Computed values

crystal & symmetry & system & method & remark & result \\
\hline
α-quartz silicon dioxide & - & iron interstitial defect, total spin moment of 3 μB in the -1 charge state and 2 μB in the -2 charge state, with a metastable structure in the -1 charge state & HISS & - & mass-weighted structural difference ΔQ = (Σ m$_i$ ΔR_i²)^½ between charge states -1 and -2 5.29 amu^½ Å; maximum ionic displacement between the -1 and -2 charge states 0.50 angstrom \\
m-hafnium dioxide & - & molybdenum interstitial defect, spin state with total moment 1 μB for defect charge -1 and 0 μB for defect charge -2 & HISS & - & mass-weighted structural difference ΔQ = (Σ m$_i$ ΔR_i²)^½ between charge states -1 and -2 6.22 amu^½ Å; maximum ionic displacement between the -1 and -2 charge states 0.32 angstrom \\
beta-Si3N4 & P63/m & Ta on Si's site, net spin 0 μB at charge -1 and 1 μB at charge -2 & DFT-r2SCAN & the spin is unsure & mass-weighted structural difference ΔQ = (Σ m$_i$ ΔR_i²)^½ between charge states -1 and -2 1.98 amu^½ Å; maximum ionic displacement between the -1 and -2 charge states 0.20 angstrom \\
silicon dangling bond with two N neighbors and one O neighbor, near the interface between Si(001) and Si$_2$N$_2$O & - & 3.4 Å into the a-Si$_2$N$_2$O from interface 2 & DFT-HSE06 & one site in one model; one charge is only metastable; this method missed its lab check; includes rebonding & mass-weighted atomic displacement on charge capture or emission, ΔQ (+1/0) 5.1 amu^½ Å \\
A-type lanthanum(III) oxide & - & oxygen vacancy, O site with La coordination number 6 and average bond distance 2.73 Å, supercell moment 0 μB for charge +2, 1 μB for charge +1, metastable atomic arrangement for charge +2 & DFT-r2SCAN & - & mass-weighted structural difference ΔQ = (Σ m$_i$ ΔR_i²)^½ between charge states +2 and +1 3.84 amu^½ Å; maximum ionic displacement between the +2 and +1 charge states 0.21 angstrom \\
c-elemental silicon & - & zirconium interstitial defect, spin state with total moment 2 μB for defect charge +2 and 3 μB for defect charge +1 & DD-r2SCAN & the spin is unsure & mass-weighted structural difference ΔQ = (Σ m$_i$ ΔR_i²)^½ between charge states +2 and +1 0.93 amu^½ Å; maximum ionic displacement between the +2 and +1 charge states 0.06 angstrom \\
β-gallia & C2/m, No. 12 & magnesium at the gallium position, Ga site with O coordination number 6 and average bond distance 2.00 Å, supercell moment 2 μB for charge +1, 1 μB for charge 0, metastable atomic arrangement for charge 0 & DD-r2SCAN & - & mass-weighted structural difference ΔQ = (Σ m$_i$ ΔR_i²)^½ between charge states +1 and 0 2.75 amu^½ Å; maximum ionic displacement between the +1 and 0 charge states 0.21 angstrom \\
wurtzite gallium(III) nitride & P6$_3$mc, No. 186 & gallium on the nitrogen site, spin state with total moment 1 μB for defect charge -1 and 0 μB for defect charge -2 & DFT-r2SCAN & one charge would lose its carrier to a band & mass-weighted structural difference ΔQ = (Σ m$_i$ ΔR_i²)^½ between charge states -1 and -2 1.85 amu^½ Å; maximum ionic displacement between the -1 and -2 charge states 0.09 angstrom \\